{"compound": "HfTeSe", "space_group": "P3m1, trigonal", "method": "HSE06 hybrid DFT", "theoretical min. direct gap [eV]": 1.32}
{"compound": "BaPtSi3", "space_group": "I4mm, tetragonal", "method": "r2SCAN meta-GGA", "V/N [Å³ per atom]": 19.7}